First-principles data

Compound	Case	Functional	Remark	Result
non-crystalline In-Ga oxide of metal composition In:Ga = 1:1	In atom (bonded to 5 O; 3.00 Å from the defect) at an O vacancy holding two H (charge +2; as one H on metal and a hydroxyl; the missing O was bonded to 2 In and 1 Ga; nearest metals Ga at 1.8 Å, In at 2.3 Å, In at 2.9 Å, In at 3.7 Å and Ga at 3.7 Å)	LAK on r²SCAN geometries	such values missed their lab check, which had only other elements; a learned potential made the glass	¹¹⁵In C_Q -190 MHz
non-crystalline In-Zn oxide of metal composition In:Zn = 2:1	In atom (bonded to 5 O; 3.14 Å from the defect) at interstitial H (charge +1; as a hydroxyl; nearest metals In at 2.6 Å, In at 2.7 Å, In at 3.0 Å, In at 3.1 Å and In at 3.1 Å)	r2SCAN	such values missed their lab check, which had only other elements; a learned potential made the glass; includes a lasting rearrangement of the glass	¹¹⁵In C_Q 384 MHz; η_Q 0.38
In2O3 (amorphous)	In atom (bonded to 5 O and 1 H; to 6 O without the defect; 2.00 Å from the defect) at an O vacancy holding two H (charge +2; as one H on metal and a hydroxyl; the missing O was bonded to 4 In; nearest metals In at 2.1 Å, In at 2.1 Å, In at 2.4 Å, In at 2.6 Å and In at 3.5 Å)	LAK on r²SCAN geometries	such values missed their lab check, which had only other elements; a learned potential made the glass	¹¹⁵In C_Q -225 MHz
non-crystalline In-Ga oxide of metal composition In:Ga = 1:2	In atom (neighbours O at 2.09, 2.10, 2.13, 2.30 and 2.38 Å; H at 1.81 Å; nearest metal Ga at 3.00 Å; 1.81 Å from the defect) at interstitial H (charge -1; as H on metal; nearest metals In at 1.8 Å, Ga at 1.9 Å, Ga at 2.6 Å, In at 2.7 Å and Ga at 3.2 Å)	r2SCAN	such values missed their lab check, which had only other elements; a learned potential made the glass; usually not the lowest form at this charge	¹¹⁵In C_Q -283 MHz; η_Q 0.35
amorphous phase of In-Ga-Zn-O with 5:1:6 cation stoichiometry	In atom (bonded to 6 O; 3.76 Å from the defect) at an O vacancy (charge 0; the missing O was bonded to 1 In and 3 Zn; nearest metals In at 1.8 Å, Zn at 1.9 Å, Zn at 2.1 Å, Zn at 2.7 Å and Zn at 3.7 Å)	HSE06 on r²SCAN geometries	such values missed their lab check, which had only other elements; a learned potential made the glass	¹¹⁵In C_Q 203 MHz
amorphous phase of In-Ga-Zn-O with 2:3:1 cation stoichiometry	In atom (with a share of the trapped electrons; neighbours O at 2.08, 2.12, 2.12 and 2.36 Å; nearest metal Zn at 2.53 Å; 2.2 Å from the defect) at an O vacancy with one H 2.9 Å away (charge -1; as H on metal; the missing O was bonded to 2 In and 2 Ga; the metals nearest to the vacant site are Zn at 0.9 Å, In at 2.2 Å, In at 2.4 Å, Ga at 2.6 Å and Zn at 3.4 Å)	HSE06 on r²SCAN geometries	such values missed their lab check, which had only other elements; a learned potential made the glass; metals trap two of the electrons, and in HSE06 such forms are almost never as stable as charge +1	¹¹⁵In C_Q -285 MHz; η_Q 0.31
amorphous In-Ga-Zn oxide (In:Ga:Zn = 3:2:1)	In atom (bonded to 5 O; 3.73 Å from the defect) at an O vacancy (charge +2; the missing O was bonded to 2 In, 1 Ga and 1 Zn; nearest metals In at 2.4 Å, In at 2.5 Å, Ga at 2.6 Å, Zn at 2.9 Å and Zn at 3.0 Å)	r2SCAN	such values missed their lab check, which had only other elements; a learned potential made the glass	¹¹⁵In C_Q 210 MHz; η_Q 0.82
amorphous In-Ga oxide (In:Ga = 3:1)	In atom (bonded to 5 O; 3.93 Å from the defect) at an O vacancy with one H 3.6 Å away (charge -1; as H on metal; the missing O was bonded to 3 In and 1 Ga; the metals nearest to the vacant site are Ga at 1.3 Å, In at 1.7 Å, In at 2.6 Å, In at 2.6 Å and In at 3.7 Å)	HSE06 on r²SCAN geometries	such values missed their lab check, which had only other elements; a learned potential made the glass; metals trap two of the electrons, and in HSE06 such forms are almost never as stable as charge +1	¹¹⁵In C_Q -160 MHz
amorphous phase of In-Ga-Zn-O with 3:1:1 cation stoichiometry	In atom (bonded to 5 O; 3.31 Å from the defect) at interstitial H (charge +1; as a hydroxyl; nearest metals In at 2.3 Å, In at 2.6 Å, In at 2.7 Å, In at 2.9 Å and In at 3.3 Å)	LAK on r²SCAN geometries	such values missed their lab check, which had only other elements; a learned potential made the glass; includes a lasting rearrangement of the glass	¹¹⁵In C_Q 324 MHz
amorphous In-Ga oxide (In:Ga = 1:5)	In atom (bonded to 5 O and 1 H; to 5 O without the defect; 2.01 Å from the defect) at an O vacancy holding one H (charge -1; as H on metal; the missing O was bonded to 1 In and 2 Ga; nearest metals Ga at 1.6 Å, In at 1.7 Å, Ga at 2.2 Å, Ga at 3.3 Å and In at 3.4 Å)	r2SCAN	such values missed their lab check, which had only other elements; a learned potential made the glass; metals trap two of the electrons, and in HSE06 such forms are almost never as stable as charge +1; includes a lasting rearrangement of the glass	¹¹⁵In C_Q 62 MHz; η_Q 0.43
amorphous In-Zn oxide (In:Zn = 1:2)	In atom (bonded to 6 O; 2.87 Å from the defect) at interstitial H (charge +1; as a hydroxyl; nearest metals Zn at 2.3 Å, In at 2.5 Å, In at 2.6 Å, In at 2.8 Å and In at 2.9 Å)	r2SCAN	such values missed their lab check, which had only other elements; a learned potential made the glass	¹¹⁵In C_Q 213 MHz; η_Q 0.61
amorphous phase of In-Ga-Zn-O with 2:1:3 cation stoichiometry	In atom (bonded to 5 O at 2.09 to 2.22 Å), pristine, quenched model 3	LAK on r²SCAN geometries	such values missed their lab check, which had only other elements; a learned potential made the glass	¹¹⁵In C_Q 70 MHz
non-crystalline In-Ga oxide of metal composition In:Ga = 2:1	In atom (bonded to 6 O at 2.05 to 2.52 Å), pristine, quenched model 8	r²SCAN with semicore states	such values missed their lab check, which had only other elements; a learned potential made the glass	¹¹⁵In C_Q 362 MHz
non-crystalline In-Zn oxide of metal composition In:Zn = 5:1	In atom (bonded to 6 O; 3.06 Å from the defect) at interstitial H (charge +1; as a hydroxyl; nearest metals Zn at 2.5 Å, In at 2.6 Å, In at 2.7 Å, In at 2.9 Å and In at 3.1 Å)	r2SCAN	such values missed their lab check, which had only other elements; a learned potential made the glass	¹¹⁵In C_Q -143 MHz; η_Q 0.27
amorphous phase of In-Ga-Zn-O with 2:1:1 cation stoichiometry	In atom (bonded to 5 O; 3.95 Å from the defect) at an O vacancy (charge +2; the missing O was bonded to 2 Ga and 1 Zn; nearest metals Ga at 1.8 Å, Zn at 1.9 Å, Ga at 2.7 Å, Ga at 2.7 Å and Ga at 3.4 Å)	HSE06 on r²SCAN geometries	such values missed their lab check, which had only other elements; a learned potential made the glass	¹¹⁵In C_Q -331 MHz
non-crystalline In-Zn oxide of metal composition In:Zn = 1:1	In atom (bonded to 6 O at 2.08 to 2.47 Å), pristine, quenched model 5	LAK on r²SCAN geometries	such values missed their lab check, which had only other elements; a learned potential made the glass	¹¹⁵In C_Q 231 MHz
amorphous phase of In-Ga-Zn-O with 5:1:3 cation stoichiometry	In atom (bonded to 6 O at 2.11 to 2.30 Å), pristine, quenched model 6	r²SCAN with semicore states	such values missed their lab check, which had only other elements; a learned potential made the glass	¹¹⁵In C_Q 189 MHz
a-InGaZnO4 model prepared by cooling at 3 K/ps	In atom (bonded to 5 O; 3.66 Å from the defect) at interstitial H (charge +1; as a hydroxyl; nearest metals Ga at 2.5 Å, In at 2.7 Å, Ga at 2.9 Å, In at 3.1 Å and Zn at 3.1 Å)	HSE06 on r²SCAN geometries	such values missed their lab check, which had only other elements; a learned potential made the glass	¹¹⁵In C_Q 400 MHz
amorphous phase of In-Ga-Zn-O with 10:1:1 cation stoichiometry	In atom (bonded to 6 O; 3.60 Å from the defect) at an O vacancy (charge +2; the missing O was bonded to 4 In; nearest metals In at 2.3 Å, In at 2.5 Å, In at 2.5 Å, In at 3.1 Å and In at 3.6 Å)	HSE06 on r²SCAN geometries	such values missed their lab check, which had only other elements; a learned potential made the glass	¹¹⁵In C_Q -201 MHz
amorphous phase of In-Ga-Zn-O with 1:2:1 cation stoichiometry	In atom (bonded to 5 O; to 6 O without the defect; 2.63 Å from the defect) at an O vacancy (charge +2; the missing O was bonded to 1 In, 1 Ga and 2 Zn; nearest metals Ga at 2.5 Å, In at 2.6 Å, Zn at 2.6 Å, Zn at 3.4 Å and Ga at 3.5 Å)	r2SCAN	such values missed their lab check, which had only other elements; a learned potential made the glass	¹¹⁵In C_Q 173 MHz; η_Q 0.74
amorphous In-Ga-Zn oxide (In:Ga:Zn = 4:1:1)	In atom (bonded to 6 O; 2.76 Å from the defect) at an O vacancy holding two H (charge +2; as one H on metal and a hydroxyl; the missing O was bonded to 3 In; nearest metals In at 2.1 Å, In at 2.1 Å, In at 2.2 Å, In at 3.0 Å and In at 3.5 Å)	HSE06 on r²SCAN geometries	such values missed their lab check, which had only other elements; a learned potential made the glass; the structure isn't a minimum in HSE06	¹¹⁵In C_Q -205 MHz
amorphous phase of In-Ga-Zn-O with 4:2:3 cation stoichiometry	In atom (with a share of the trapped electrons; neighbours O at 2.13, 2.17 and 2.25 Å; nearest metal In at 2.95 Å; 1.88 Å from the defect) at an O vacancy with one H 3.5 Å away (charge -1; as H on metal; the missing O was bonded to 3 In and 1 Zn; the metals nearest to the vacant site are In at 1.9 Å, In at 2.2 Å, In at 2.2 Å, In at 2.4 Å and Zn at 2.9 Å)	HSE06 on r²SCAN geometries	such values missed their lab check, which had only other elements; a learned potential made the glass; it may ionize in a larger cell; metals trap two of the electrons, and in HSE06 such forms are almost never as stable as charge +1	¹¹⁵In C_Q -237 MHz; η_Q 0.62
amorphous phase of In-Ga-Zn-O with 2:1:2 cation stoichiometry	In atom (bonded to 4 O and 1 H; to 6 O without the defect; 1.92 Å from the defect) at an O vacancy holding one H (charge -1; as H on metal; the missing O was bonded to 3 In and 1 Ga; nearest metals Ga at 1.8 Å, In at 2.2 Å, In at 2.4 Å, In at 2.5 Å and Ga at 3.4 Å)	r2SCAN	such values missed their lab check, which had only other elements; a learned potential made the glass; it may ionize in a larger cell; metals trap two of the electrons, and in HSE06 such forms are almost never as stable as charge +1	¹¹⁵In C_Q 237 MHz; η_Q 0.10